{"formula": "magnesium cadmium zinc oxide MgCdZnO3", "sg": "#156", "case": "(11-20) facet, 4.6 Å slab", "xc": "MACE-MPA-0 (machine-learned potential)", "specific surface energy [J m-2]": 1.24}
{"formula": "titanium niobium oxide TiNbO4", "sg": "#65", "case": "(010) facet, 13.6 Å slab", "xc": "r2SCAN", "remark": "doubtful: it includes the strain energy of another functional's geometry", "specific surface energy [J m-2]": 0.65}
{"formula": "strontium copper iron oxide SrCuFeO3", "sg": "#38", "case": "(010) facet, 5.9 Å slab", "xc": "rigid-ion Morse (force field)", "specific surface energy [J m-2]": 1.47}
{"formula": "Co-Pd compound Co3Pd2", "sg": "#139", "case": "(110) facet, 3.7 Å slab", "xc": "PBEsol", "specific surface energy [J m-2]": 2.22}
{"formula": "ordered Hf0.5Zr0.5O2", "sg": "#65", "case": "(010) facet, 10.4 Å slab", "xc": "MACE-MPA-0+D3(BJ) (machine-learned potential)", "specific surface energy [J m-2]": 1.23}
{"formula": "Cu3Au-type PtNi3", "case": "(111) facet, 8.4 Å slab", "xc": "EAM (force field)", "specific surface energy [J m-2]": 2.24}
{"formula": "tantalum niobium silicide Ta2NbSi6", "sg": "#21", "case": "(001) facet, 19.7 Å slab", "xc": "LDA", "remark": "doubtful: it includes the strain energy of another functional's geometry", "specific surface energy [J m-2]": 2.74}
{"formula": "Zr2CN", "sg": "#166", "case": "(10-10) facet, 3.8 Å slab", "xc": "LDA", "remark": "doubtful: it includes the strain energy of another functional's geometry", "specific surface energy [J m-2]": 2.95}